First-principles data

Compound	Space group	Functional	Result
MnCaSrTe3	Cmcm, No. 63	r2SCAN+rVV10	electron mass (along a) 0.39 m_e; electron mass (along b) 0.73 m_e; electron mass (along c) 0.80 m_e
Al10Mn	Fd-3m, No. 227	r²SCAN	plasma frequency 3.00 eV; rms Fermi velocity 4.04 ×10⁵ m/s; resistivity times mean free path 25.0 ×10⁻¹⁶ Ω m²; spin polarisation of current 21 %